DFT results

compound & symmetry & system & method & result \\
\hline
AgAsO$_{2}$ & C2 & (001) surface, 6.3 Å film & AM05 & E$_{vac}$ − E$_{CBM}$ 2.7 eV \\
ordered Ge$_{0.1}$Si$_{0.9}$ & R3m & - & PBEsol & calculated width of the largest electronic gap close to E$_{F}$ 0.419 eV; calculated energy of the lowest unoccupied state relative to the highest occupied state 0.419 eV \\
Ba$_{2}$TiPbO$_{6}$ & P4mm & - & SevenNet-0 (machine-learned potential) & formation energy -2.4 eV per atom \\
HfZrN2 & Pmmn & (100) surface, 4.7 Å film & r2SCAN & calculated bandgap 0.0 eV \\